We ran r2SCAN on a free-standing 1.7 nm thick (110) film of AuAl2 [Fm-3m] (8 atomic layers, 300 K, current along [1-10]) (remark: not checked against measurements) and found that its ballistic conductance per unit width at E − EF = -0.2 eV is 15.2 G₀/nm, its ballistic conductance per unit width at E − EF = -0.1 eV is 15.1 G₀/nm, its ballistic conductance per unit width at E − EF = +0.1 eV is 14.6 G₀/nm and its ballistic conductance per unit width at E − EF = +0.2 eV is 13.8 G₀/nm.

We ran PBEsol on rescaled r2SCAN geometries on a free-standing 3.08 nm thick (111) film of Rh [Fm-3m] (14 atomic layers, with 8 O atoms/nm² adsorbed in an ordered layer on the top face, 300 K, current along [1-21]) (remark: not checked against measurements) and found that its ballistic conductance per unit width at E − EF = -0.2 eV is 64.8 G₀/nm, its ballistic conductance per unit width at E − EF = -0.1 eV is 64.9 G₀/nm, its ballistic conductance per unit width at E − EF = +0.1 eV is 61.8 G₀/nm and its ballistic conductance per unit width at E − EF = +0.2 eV is 62.6 G₀/nm.

When a freestanding 0.66-nm-thick (112)-oriented thin film of NbP [I4₁md] (6 atomic layers, unlike faces with the top one Nb-terminated, with 3.4 F atoms/nm² adsorbed in an ordered layer on the top face, 300 K, current along [11-1]) is calculated with r2SCAN (remark: not checked against measurements; magnetic here, unlike the bulk, perhaps spuriously; functionals differ widely on its moments; another spin state competes), the ballistic conductance per unit width at E − EF = -0.2 eV is 1.96 G₀/nm, the ballistic conductance per unit width at E − EF = -0.1 eV is 1.57 G₀/nm, the ballistic conductance per unit width at E − EF = +0.1 eV is 1.20 G₀/nm and the ballistic conductance per unit width at E − EF = +0.2 eV is 1.42 G₀/nm.

When a freestanding 3.1-nm-thick (0001)-oriented thin film of Al₃Ir [P6₃/mmc] (24 atomic layers, both faces Al-terminated and cut 1.32 Å above the next Al/Ir layer, 300 K, current along [11-20]) is calculated with r2SCAN (remark: not checked against measurements; magnetic here, unlike the bulk, perhaps spuriously), the ballistic conductance per unit width is 11.2 G₀/nm, the conductance per unit cross-section in the ballistic limit is 0.282 ×10¹⁵ S/m², the Sharvin conductance per unit area relative to the bulk value is 1.20, the σ/σ_bulk (same constant τ) is 1.33 and the majority-spin fraction of the ballistic conductance is 58 %.

We ran PBEsol + non-self-consistent spin-orbit coupling on rescaled r2SCAN geometries on a free-standing 0.71 nm thick (0001) film of WC [P-6m2] (5 atomic layers, both faces W-terminated, with 6.8 N atoms/nm² adsorbed in an ordered layer on the top face, 300 K, current along [11-20]) (remark: not checked against measurements) and found that its ballistic conductance per unit width is 5.91 G₀/nm, its conductance per unit cross-section in the ballistic limit is 0.648 ×10¹⁵ S/m², its Sharvin conductance per unit area relative to the bulk value is 2.17, its σ/σ_bulk (same constant τ) is 1.96 and its ballistic conductance normalized to the clean-film value in the same crystallographic direction is 0.968.

We ran PBEsol on rescaled r2SCAN geometries on a free-standing 1.23 nm thick (100) film of Ni2Si [Pnma] (30 atomic layers, both faces Ni-terminated and cut 0.63 Å above the next Ni layer, 300 K, current along [001]) (remark: not checked against measurements) and found that its ballistic conductance per unit width is 5.63 G₀/nm, its conductance per unit cross-section in the ballistic limit is 0.354 ×10¹⁵ S/m², its Sharvin conductance per unit area relative to the bulk value is 0.578 and its σ/σ_bulk (same constant τ) is 0.344.

When a free-standing 0.46 nm thick (010) film of RhSi [Pnma] (3 atomic layers, 300 K, current along [100]) is calculated with PBEsol on rescaled r2SCAN geometries (remark: not checked against measurements; functionals differ widely on its moments), the ballistic conductance per unit width is 3.03 G₀/nm, the conductance per unit cross-section in the ballistic limit is 0.509 ×10¹⁵ S/m², the Sharvin conductance per unit area relative to the bulk value is 4.26 and the σ/σ_bulk (same constant τ) is 5.96.

When a freestanding 1.17-nm-thick (001)-oriented thin film of TaAs [I4₁md] (8 atomic layers, unlike faces with the top one Ta-terminated, with 8.4 H atoms/nm² adsorbed in an ordered layer on the top face, 300 K, current along the more conductive in-plane <100> axis) is calculated with PBEsol + non-self-consistent spin-orbit coupling on rescaled r2SCAN geometries (remark: not checked against measurements), the ballistic conductance per unit width at E − EF = -0.2 eV is 7.30 G₀/nm, the ballistic conductance per unit width at E − EF = -0.1 eV is 7.77 G₀/nm, the ballistic conductance per unit width at E − EF = +0.1 eV is 4.96 G₀/nm and the ballistic conductance per unit width at E − EF = +0.2 eV is 4.13 G₀/nm.

When a freestanding 1.03-nm-thick (100)-oriented thin film of OsSi [Pm3̄m] (7 atomic layers, both faces Si-terminated, 300 K, current along [011]) is calculated with r2SCAN (remark: not checked against measurements; magnetic here, unlike the bulk, perhaps spuriously; functionals differ widely on its moments), the ballistic conductance per unit width at E − EF = -0.2 eV is 8.22 G₀/nm, the ballistic conductance per unit width at E − EF = -0.1 eV is 7.77 G₀/nm, the ballistic conductance per unit width at E − EF = +0.1 eV is 7.90 G₀/nm and the ballistic conductance per unit width at E − EF = +0.2 eV is 8.01 G₀/nm.

We ran RPBE on rescaled r2SCAN geometries on a freestanding 1.08-nm-thick (0001)-oriented thin film of Os [P6₃/mmc] (5 atomic layers, with 7.7 F atoms/nm² adsorbed in an ordered layer on the top face, 300 K, current along [11-20]) (remark: not checked against measurements) and found that its ballistic conductance per unit width at E − EF = -0.2 eV is 14.9 G₀/nm, its ballistic conductance per unit width at E − EF = -0.1 eV is 14.7 G₀/nm, its ballistic conductance per unit width at E − EF = +0.1 eV is 16.6 G₀/nm and its ballistic conductance per unit width at E − EF = +0.2 eV is 17.2 G₀/nm.

We ran RPBE on rescaled r2SCAN geometries on a freestanding 2.2-nm-thick (110)-oriented thin film of Os₂Al₃ [I4/mmm] (10 atomic layers, 300 K, current along [1-10]) (remark: not checked against measurements) and found that its ballistic conductance per unit width is 14.2 G₀/nm, its conductance per unit cross-section in the ballistic limit is 0.494 ×10¹⁵ S/m², its Sharvin conductance per unit area relative to the bulk value is 0.887 and its σ/σ_bulk (same constant τ) is 0.514.

We ran PBEsol on rescaled r2SCAN geometries on a freestanding 1.14-nm-thick (110)-oriented thin film of TiSi₂ [Cmcm] (20 atomic layers, both faces Si-terminated and cut 0.40 Å above the next Si layer, 300 K, current along [001]) (remark: not checked against measurements) and found that its ballistic conductance per unit width at E − EF = -0.2 eV is 4.84 G₀/nm, its ballistic conductance per unit width at E − EF = -0.1 eV is 4.17 G₀/nm, its ballistic conductance per unit width at E − EF = +0.1 eV is 3.82 G₀/nm and its ballistic conductance per unit width at E − EF = +0.2 eV is 3.86 G₀/nm.